At the DD-r2SCANH level, a neutral O interstitial in InGaF6 [P-31c] (48-atom cell) shows a calculated largest gap near EF of 8.623 eV and a calculated gap between the highest occupied and lowest unoccupied levels of 8.623 eV.